C15 CaPt2 in Fd-3m, (100) surface
functional: DFT-PBEsol
vacuum work function: 3.61 eV